| Compound | Space group | Method | Result |
|---|---|---|---|
| C5H3BrO2 | #33 | r²SCAN with spin–orbit coupling | hole-band spin splitting 0.00 meV; conduction-band spin splitting Δc 0.00 meV |
| MgCu5Ga7 | #44 | r2SCAN | hyperbolic spectral bandwidth Δ(ħω) 0.00 eV; average interband dielectric loss factor ε″ over the 800–2500 nm band 84 |
| Ba2BiZnS5 | #36 | r²SCAN+rVV10 | mean atomic volume 26.0 Å^3/atom |
| Rh3PtGa4 | #139 | r2SCAN | unscreened Drude plasma energy 5.38 eV; lowest principal unscreened plasma frequency 4.60 eV; lowest-energy plasmon 19.50 eV; opaque-surface solar absorptance α_sol 43 %; visible transmittance T_vis at a film thickness of 10 nm 31 %; hyperbolic spectral bandwidth Δ(ħω) 0.00 eV |
| RhPd3Sb2 | Ibam | r2SCAN | CIELAB lightness 79; redness (a*) 1; yellowness (b*) 8; chroma (C*ab) 8 |
| La7PN5 | Cmcm | r2SCAN | N(EF) 0.30 per eV per atom |
| Nb3Rh2In3 | #189 | r2SCAN | average Bader charge of Nb 0.96 e; average Bader charge of Rh -1.16 e; average Bader charge of In -0.18 e |
| C9H12Cl2N4 | P-1 | HSE06 | theoretical smallest valence-to-conduction band separation at the same k-point 4.66 eV; theoretical SOC-corrected band gap 4.66 eV |